compound, space group, case, functional, calculated band gap [eV]
CdZnO2, R3m, +3% uniaxial strain along [0001], PBEsol, 0.00
SbB2N3, P-6m2, on the lattice of AlB2N3, LDA, 0.00
nitratine (nitrate of soda), -, -1% isotropic strain within the (0001) plane, HSE03, 4.67
Pd3 Pt2 Ru1 Si3, Pm, "-2.25% [100] uniaxial strain, lateral dimensions fixed", vdW-DF, 0.00